First-principles data

- Sr2CaGa2Ge2 [Immm], (010) surface, 11.6 Å film: r2SCAN+SOC density of states within about 0.2 eV of the Fermi level 0.329 states/eV per atom
- Zn$_{4}$Mg$_{2}$Se$_{4}$STe [Cm, #8]: r²SCAN hole mass (harmonic mean over directions) 0.383 m_e, energy of mixing from Mg2Zn4Se5Te and Mg2Zn4S5Te in the Cm structure 2.719 meV/atom
- Y$_{2}$CI$_{2}$ [P$\bar{3}$m1, #164], neutral Y vacancy, 45-atom supercell: HSE06+D3(BJ) (remark: doubtful: differences from other cells or methods may come from unequal k-meshes, smearings or other settings) largest spin moment on one atom 0.603 μB
- Ga$_{12}$Ni$_{3}$Fe [Amm2, #38]: MACE-MPA-0 (machine-learned potential) formation energy -0.2 eV per atom